First-principles data

With PET-OMat-S (machine-learned potential), we obtain for a neutral Se-on-Te antisite (site 2 of 3) in K2Sb2SeTe3 (P1) (32-atom cell, from the pure elements) a formation energy of -0.40 eV.

Calculations on SnNi2Se3 (P-3m1, no. 164) with r²SCAN-L (remark: doubtful: it includes the strain energy of another functional's geometry) yield a formation energy of -0.33 eV per atom.

Calculations on the SrRh2Al2 (100) surface (P4/nmm, no. 129) (6.5 Å slab) with r²SCAN yield a density of states within about 0.2 eV of the Fermi level of 0.457 states/eV per atom.

Calculations on the neutral point defect V_Lu in LuScZrO5 (Cmc2_1, no. 36) (32-atom cell, chemical potentials of the pure elements) with PBEsol yield a formation energy of 13.77 eV.

With LDA, we obtain for the NiAuSn6 (110) surface (C2/m, no. 12) (9.9 Å slab) a density of states within about 0.2 eV of the Fermi level of 0.508 states/eV per atom.

Calculations on Ga3AlP3Sb (R3m, no. 160) with PBEsol yield a volume of 22.2 Å³ per atom.

With PBEsol, we obtain for CuAgHgSiS4 (I-4, no. 82) a volume of 20.2 Å³ per atom.

With mTASK, we obtain for MgGeAs2 (I-42d, no. 122) a theoretical widest gap near the Fermi level of 2.105 eV and a theoretical gap between filled and empty levels of 2.105 eV.

With optPBE-vdW, we obtain for the Pd2Ga2Al (10-10) surface (P-3m1, no. 164) (11.0 Å slab) a work function of 4.75 eV.

With HSE06, we obtain for the point defect Ga_B in Mg2Rh5AlB2 (P4/mbm, no. 127) (1 out of 8) (remark: doubtful: it includes the strain energy of another functional's geometry) a substitution energy of 1.48 eV.

Calculations on the LiAg3Cl4 (100) surface (I-42m, no. 121) (11.6 Å slab) with r²SCAN+D4+SOC (remark: doubtful: it includes the strain energy of another functional's geometry) yield a surface energy of 0.39 J/m².

With r²SCAN+D3(BJ), we obtain for a two-dimensional (2D) nanosheet of RhTeBr (C2/m, no. 12) (3 monolayers) an ionization potential of 5.38 eV.